First-principles data

| Crystal | Symmetry | Method | Remark | E_form [eV atom⁻¹] |
|---|---|---|---|---|
| Mn5Se8 | C2/m | RPBE | doubtful: it includes the strain energy of another functional's geometry | -0.30 |